substitutional Al_Ti at the coincidence-site interface of C54-structure TiSi₂(001) with bcc-Ta(110), 1 solute atom per 1.18 nm², 6:15 surface cell match, 10.7° rotation, Ta strained by 1.6% and 0.2%, a < b < c setting | RPBE (remark: the same calculation in r2SCAN missed its lab check; an idealized interface, with no sites tried inside the Ta; the conductor would break within itself first) | change in ideal work of separation per segregant atom, Rice-Wang thermodynamic model, segregant on the Ta fracture surface (negative if embrittling) -0.05 eV
OH-terminated α-cristobalite SiO₂(101) bearing 4.9 single Si–OH groups per square nanometer, N atom (in a molecule with no bond to the surface; bonded to 2 C and Mo; accepting an H bond from O; one of 2 alike) of intact adsorbed Mo(NtBu)2(NMe2)2, areal coverage of 0.61 per square nanometer | PBEsol ΔSCF on r2SCAN+rVV10 geometries (remark: its lab check passed, but had no case like this) | EB(N 1s) (adsorbate-free surface E_vac = 0, calibrated to one experimental line) 404.08 eV
an O vacancy with added 2 H near the interface of amorphous HfO2 on amorphous Al2O3, 0.1 Å into the amorphous Al2O3 from interface 1 | HISS (remark: one site in one model; a nearby site is lower; a lower state of another sort isn't counted; the same calculation in HSE06 missed its lab check) | (+2/0) charge transition level above the VBM of amorphous HfO₂ 4.13 eV
Pca2₁ Hf₀.₅Zr₀.₅O₂ with 12.5% Pr on cation sites, compensated by vacancies on 3.12% of O sites, cell and ions relaxed to zero stress, single Hf₁₄Zr₁₄Pr₄O₆₂ SQS cell, single-domain state, 1 along the long axis, 3 along P measured from the fluorite phase | r2SCAN+rVV10 (remark: not checked against measurements) | piezoelectric charge constant d33 -2.1 pm/V | piezoelectric charge constant d31 0.8 pm/V | piezoelectric charge constant d32 -2.9 pm/V | piezoelectric charge constant d15 2.8 pm/V | piezoelectric charge constant d24 9.5 pm/V | thin-film piezoelectric coefficient d33,f along c, substrate-clamped -2.90 pm/V
dissociation of adsorbed C₆H₆ into adsorbed cyclo[CCHCHCHCHCH] and adsorbed H on Rh(100) | r2SCAN+rVV10//rev-vdW-DF2 (remark: not checked against measurements) | reaction energy with each species adsorbed separately 0.87 eV
aluminium (Al) (space group Fm3̄m, #225), Ag in solid solution | r2SCAN (remark: this method missed its lab check on differences between solutes) | equilibrium activation energy for diffusion by the vacancy mechanism, relative to its most stable site 1.40 eV
one Si atom on free-standing graphene with a divacancy rebuilt as three pentagons and three heptagons | transition-state theory on rev-vdW-DF2 on r2SCAN+rVV10 geometries (remark: not checked against measurements; bonds of the sheet break open; rough, by a factor of ten or more; no tunnelling) | log_10[k(25 °C)/s⁻¹] for crossing the sheet-penetration barrier from the site where it lands -40.9 | log_10[k(400 °C)/s⁻¹] for crossing the sheet-penetration barrier from the site where it lands -11.2
Al₃Ti(110) slab with one Zr atom substituted at the Ti site 1.3 Å below its Al-terminated surface | RPBE on rescaled rev-vdW-DF2 geometries (remark: the same calculation in rev-vdW-DF2 missed its lab check on pure metals) | formation energy of substitutional Zr on the Ti site (referenced to the elemental solids) -0.16 eV | E_seg (vs. equivalent site 4.0 Å deep, negative when this site is preferred) -0.04 eV
Sr-site-substituted SrTiO₃ in the perovskite structure (2 Pb per 8 f.u.), one SQS realization, σ = 0, space group Pm | r2SCAN+rVV10 (remark: not checked against measurements) | VBM O fraction 0.98 | CBM Ti fraction 0.94
Ir (space group Fm-3m), solute Co on the (111) surface, unreconstructed, with the B step (close-packed, with a triangular microfacet), on the vicinal (332) surface with terraces 12.5 Å wide, one Co per 8.1 Å of step, with Co as an adatom on the terrace, in an hcp hollow | RPBE on rescaled PBEsol geometries | atomic magnetic moment of cobalt 1.9 Bohr magnetons
HCOOH(ads) → CHOH(ads) + O(ads) on MeCp-covered Ru(0001) (1.9 MeCp/nm²), slab cell with a surface area of 1.59 nm² | rev-vdW-DF2 (remark: not checked against measurements; an adsorbed state may be short-lived) | reaction energy with each species adsorbed separately -0.55 eV
zinc-blende GaSb (space group F-43m), Sc on Ga's site, with the pure elements as reservoirs | rev-vdW-DF2 with HSE06 band edges (remark: an unsure finite-size correction; not checked against measurements) | defect formation enthalpy with the Fermi energy at midgap 0.07 eV | energetically most favorable charge state, Fermi level halfway between VBM and CBM 0.00 e
glassy Al₂SiO₅, reaction Si-O + H2 → Si-H + H-O of one molecule with one Si-O bond, at one 1.57 Å bond chosen for a low-energy saddle point, where the Si under attack has 4 O neighbours and the leaving O has 1 Si and 1 Al, its other bond lying at 147° to this one | r2SCAN+rVV10 (remark: not checked against measurements; a learned potential made the glass; the search is unsure in glasses with a metal) | ΔE(free molecule + empty glass → pre-reaction complex) 0.08 eV
substitutional zinc impurity at the Σ5 (310)[001] symmetric tilt grain boundary in face-centered cubic copper, 0.20 nm² of GB area per Zn atom, stretched perpendicular to the GB plane at 0 K, in-plane lattice parameters fixed, bicrystal of 40 sites, 3.6 Å minimum width, GBs 12 Å apart, strain measured from the undoped bicrystal length, tension taken as positive | PBEsol (remark: not fully relaxed) | normal stress σ at a strain of 18% 12.2 GPa | normal stress σ at a strain of 21% 10.4 GPa
Cr at the coincidence interface of Cu(111) with Si-terminated 3C-SiC(111), one solute atom per 0.72 nm², matched at 13:9 surface cells, rotated by 13.9°, SiC strained by -1.4% and -1.4% | RPBE (remark: not checked against measurements; an idealized interface, with no sites tried inside the SiC) | E_seg,min (from a bulk Cu substitutional site, negative if bound) -0.48 eV
hexagonal lanthanum sesquioxide, Br interstitial migration, path: the lowest for long-range travel within one plane, charge +1 | r2SCAN (remark: not checked against measurements) | lowest eigenvalue of the saddle-point elastic dipole tensor relative to the orientation-averaged ground state (positive for lattice expansion) -10.0 eV | second-largest eigenvalue of the migration dipole tensor P_sad − ⟨Pgs⟩, ground state averaged over its orientations, positive sign for dilation -4.7 eV | maximum eigenvalue of the elastic dipole difference P_saddle − ⟨Pgs⟩, with ⟨ ⟩ the average over orientations (positive = expansive) 1.5 eV
hydroxylated monoclinic HfO₂(001) surface (7.6 bridging OH/nm²), surface Hf atom (bonded to 6 O, and to N of the adsorbate; 1.0 Å below the adsorbate-free surface's top heavy atom) beside intact adsorbed HfCp(NMe2)3, areal coverage of 0.95 per square nanometer | r2SCAN on r2SCAN+rVV10 geometries (remark: partly dissociated, with a bond stretched by over 18%; at best metastable, as a reacted form is lower) | ground-state partial charge on Hf from Bader analysis 2.62 e | q_Bader(Hf) with the core hole (hole charge included) 2.74 e
SiBrI₃* → SiBrI₂* + I* on Si-terminated HfSi(210) (b < c < a) | harmonic transition-state theory on RPBE//rev-vdW-DF2 (remark: it probably has a faster way to split; a reactant or product has no intact minimum) | log₁₀(k_−1/s⁻¹), reverse step, per site with θ = 1 for each reacting adsorbate, T = 300 °C 6.3
amorphous Al2O3 on amorphous In3GaZn2O8, O atom (bonded to 3 Al at 1.79 to 1.86 Å; 2.7 Å from the defect's centre; 1.2 Å into the amorphous Al2O3 from the interface) at an O vacancy (charge 0; 1.1 Å into the amorphous In3GaZn2O8 from the interface) in a stack | HSE06 ΔSCF (remark: atoms' shifts narrowly missed their lab check; one small model of the interface; includes a wider rearrangement of the stack; atoms move off their sites) | core-level shift (CLS) of O 1s from its mean binding energy inside the pristine (defect-free) amorphous Al₂O₃ 0.48 eV
amorphous Ga-Zn oxide (Ga:Zn = 1:1), Ga atom (bonded to 4 O; 3.21 Å from the defect) at an O vacancy holding two H (charge +2; as one H on metal and a hydroxyl; the missing O was bonded to 2 Ga and 1 Zn; nearest metals Ga at 1.8 Å, Zn at 2.2 Å, Ga at 2.9 Å, Zn at 3.1 Å and Ga at 3.2 Å) | LAK on r2SCAN geometries (remark: such values missed their lab check; a learned potential made the glass) | ⁷¹Ga quadrupole coupling C_Q (eQV_zz/h) 13.8 MHz
Pca2₁ ZrO₂ with 12.5% Gd on cation sites, compensated by vacancies on 3.12% of O sites, (001) growth plane, +2% biaxial strain, disorder represented by a single quasi-random Zr₂₈Gd₄O₆₂ supercell | LDA (remark: not checked against measurements; a more distorted form of the stress-free polar phase is lower) | lattice parameter a 5.333 Å | lattice constant b 5.166 Å | c lattice parameter 5.043 Å
2H-MoS₂:Cl (P63/mmc, [Cl] = 5.8×10²⁰ cm⁻³, 1.56% of S sites), layered bulk, q = 0 dopants in a periodic supercell, cell fixed at the host r2SCAN+rVV10 lattice, dopant site m, spin-orbit coupling not included | r2SCAN on r2SCAN+rVV10 geometries (remark: not checked against measurements; another form is close in energy, and other methods may prefer it; other states lie between the host-like edges) | calculated shift in bandgap energy from the undoped to the doped crystal (host-like band edges) -0.006 eV
dicobalt hexacarbonyl tert-butylacetylene adsorbed on bare GaN(10-10), molecularly adsorbed at 0.55 per nm² | r2SCAN+rVV10 (remark: not checked against measurements; at best metastable, as a reacted form is lower in r2SCAN+rVV10) | adsorption energy, negative when adsorption is favourable -4.09 eV
model 2 of an amorphous SiO₂ film on amorphous InGaZnO₄, O vacancy with 2 N in place of 2 O beside it (charge 0; 2.6 Å into the amorphous InGaZnO4 from the interface; nearest its centre are Ga at 1.0 Å, N at 1.1 Å and N at 2.0 Å) in a stack | PBEsol on HSE06 geometries (remark: atoms' shifts narrowly missed their lab check; one small model of the interface; includes a wider rearrangement of the stack; atoms move off their sites) | defect-induced initial-state ΔEB(Ga 2p) for one atom at a distance of 1.0 Å from the defect center -0.16 eV | defect-induced initial-state ΔEB(O 1s) for one atom at a distance of 2.5 Å from the defect center 0.61 eV | defect-induced initial-state ΔEB(Ga 2p) for one atom at a distance of 2.5 Å from the defect center 0.01 eV | defect-induced initial-state ΔEB(In 3d) for one atom at a distance of 2.6 Å from the defect center -0.16 eV | defect-induced initial-state ΔEB(Ga 2p) for one atom at a distance of 2.7 Å from the defect center -0.25 eV | defect-induced initial-state ΔEB(O 1s) for one atom at a distance of 2.7 Å from the defect center -0.14 eV